Calculated properties

B1WC gives tetragonal Ag2HgGeTe4 [I-4] (-0.75% biaxial strain parallel to (001)) a computed band gap of 0.50 eV.
MS1 gives tetragonal KTlH2F4 [I422] a computed band gap of 4.97 eV.
HSE predicts that Cd3SbClI2 [Pm] has a computed smallest direct gap of 1.353 eV.
optB86b-vdW predicts that rhombohedral ZrNb4VN6 [R3] has a computed band gap of 0.00 eV.
GGA-PBEsol gives tetragonal Sc2HfInC [P4/mmm] a resistivity at 300 K of 24.6 μΩ cm.
GGA-PBEsol predicts that rhombohedral ZrTiSb2 [R-3m] has a density of states within about 0.2 eV of the Fermi level of 0.829 states/eV per atom, a mean Fermi velocity of 3.496 10⁵ m/s, a shear modulus (Hill average) of 42.21 GPa, a Young's modulus (Hill average) of 110.8 GPa, an elastic constant C11 of 154.7 GPa and an elastic constant C12 of 54.99 GPa.
GGA-PBEsol gives monoclinic Cd4As3P5 [P2] (remark: doubtful) a mean electronic relative permittivity of 13.19 and a long-wavelength refractive index (mean over directions) of 3.632.
HSE predicts that tetragonal YRhAu2 [P4/mmm] has a volume of 18.0 Å³ per atom.
PET-OMAD-S+D3(BJ) (machine-learned potential) gives wurtzite GaN (under +2.25% shear between [11-20] and [1-100]) an energy relative to the unstrained cell of 1.808 meV/atom and a shear stress of 2.282 GPa.
HSE predicts that hexagonal Rb4Na2AsP [P-6m2] (remark: without LO-TO splitting) has a top optical phonon of 161 cm⁻¹.
rVV10 gives trigonal Pt3Se4Te2 [P-3m1] a bulk modulus of 52 GPa.
r²SCAN+D3(BJ) gives rhombohedral Ba4MgTe5 [R-3m] (remark: doubtful: it includes the strain energy of another functional's geometry) an energy of formation of -1.85 eV per atom.
vdW-DF2 predicts that tetragonal Y2LuAlO [P4/mmm] (10 GPa) has a density of states within about 0.2 eV of the Fermi level of 0.572 states/eV per atom.
LDA (VWN) gives Ti4AuGaC2 [P-6m2] a computed band gap of 0.00 eV.
GGA-PBEsol gives ScNiCoIn [F-43m] (on the lattice of ScIrCoIn) a lowest optical phonon at the zone centre (negative if imaginary) of 139.7 cm⁻¹.
r²SCAN+rVV10 predicts that hexagonal Co4PtNi [P6/mmm] (6 GPa) has a volume of 11.4 Å³ per atom.